Calculated properties

[r²SCAN+rVV10] alpha-cristobalite SiO2 (101) surface carrying 4.9 × 10¹⁴ single silanols/cm², band of the C-C stretch of CH bonded to two C and Zr (mixed with the bend of CH bonded to two C and Zr; the higher in wavenumber of 2 such; 2 modes per cell) at the reacting site after the step O-SiMe3* + ZrCp(NMe2)3 → O-Zr(C5H5)(NMe2)2* + SiMe3(NMe2) (earlier: SiMe3(NMe2) binds at O-H and loses NMe2 as HNMe2), supercell cross-section 1.6 nm² (remark: the product may have lower forms): d_avg of the bonds involved in the stretching mode = 1.416 Å, axial component of the bond's Cartesian interatomic force constant = 29.0 eV/Å²